- Ac2ScVO6 [P21/c, No. 14]: r2SCAN+U splitting between the top valence band and the next same-spin band 0.01 eV
- BiMn2PaO8 [I-4m2, No. 119]: r2SCAN+U splitting between the top valence band and the next same-spin band 0.35 eV
- Tl2TcF6 [P-3m1]: r²SCAN splitting between the top valence band and the next same-spin band 0.00 eV
- TlCaMoCl6 [P-31c, No. 163]: r2SCAN+U+rVV10 splitting between the top valence band and the next same-spin band 0.04 eV
- AgCo2GaF8 [C2/m, No. 12]: r2SCAN+U splitting between the top valence band and the next same-spin band 0.57 eV
- Na3Mn2CrS6 [C2/m, No. 12]: r²SCAN splitting between the top valence band and the next same-spin band 0.14 eV
- Sr2MnBr6 [P21/c, No. 14]: r2SCAN+U+rVV10 splitting between the top valence band and the next same-spin band 0.10 eV
- stannite Cu2MnSnS4 [I-42m]: r²SCAN splitting between the top valence band and the next same-spin band 0.01 eV
- Ba2LaCr2TaO8 [P4/mmm, No. 123]: r2SCAN+U splitting between the top valence band and the next same-spin band 0.23 eV
- Na2UI6 [R-3, No. 148]: r2SCAN+rVV10 splitting between the top valence band and the next same-spin band 0.00 eV
- TlNpBr5 [C2/c, No. 15]: r2SCAN+rVV10 splitting between the top valence band and the next same-spin band 0.25 eV
- Ba5Fe3F19 [I4/m, No. 87]: r2SCAN+U splitting between the top valence band and the next same-spin band 0.00 eV